DFT results

[HSE06] monoclinic Co1 Ge2 Mg1 O6 (C2/c): free path beyond which half of the heat is carried at 300 K by the Boltzmann equation in HSE06 = 64.4 nm, share of the heat-carrying phonons' scattering that is by four-phonon collisions at 300 K by the Boltzmann equation in HSE06 = 3.8 %
[r²SCAN] L12 Mn3Ir(1 0 0) surface (Pm-3m): surface energy = 2.2 J/m²